Calculated properties

SrAl2Sn2 in I4/mmm
functional: r2SCAN meta-GGA
mean imaginary part of the interband dielectric function from 800 to 2500 nm: 16

Ba₂BiTeO₆ in Fm-3m, no. 225
functional: r2SCAN meta-GGA
mean imaginary part of the interband dielectric function from 800 to 2500 nm: 0.00

Ca₂NbIr₄Ge₃ in P-4m2, no. 115
functional: r2SCAN meta-GGA
mean imaginary part of the interband dielectric function from 800 to 2500 nm: 23

PaCuPO in P4/nmm, no. 129
functional: r2SCAN meta-GGA
mean imaginary part of the interband dielectric function from 800 to 2500 nm: 14

Ir₂Ga₂Si in P-3m1, no. 164
functional: r2SCAN meta-GGA
mean imaginary part of the interband dielectric function from 800 to 2500 nm: 16

BaPdInSn₂ in I4mm, no. 107
functional: r2SCAN meta-GGA
mean imaginary part of the interband dielectric function from 800 to 2500 nm: 49

HfZrBiP in P-3m1, no. 164
functional: r2SCAN meta-GGA
mean imaginary part of the interband dielectric function from 800 to 2500 nm: 35

Y₆Sn₂BiSe₃ in C2/m, no. 12
functional: r2SCAN+rVV10
mean imaginary part of the interband dielectric function from 800 to 2500 nm: 9.1

HfTaNiSi₂ in C2/m, no. 12
functional: r2SCAN meta-GGA
mean imaginary part of the interband dielectric function from 800 to 2500 nm: 28

HfIrGa in Pnma, no. 62
functional: r2SCAN meta-GGA
mean imaginary part of the interband dielectric function from 800 to 2500 nm: 36

NiAlGe in P4/nmm
functional: r2SCAN meta-GGA
mean imaginary part of the interband dielectric function from 800 to 2500 nm: 16

HfNiIr in P6₃/mmc, no. 194
functional: r2SCAN meta-GGA
mean imaginary part of the interband dielectric function from 800 to 2500 nm: 23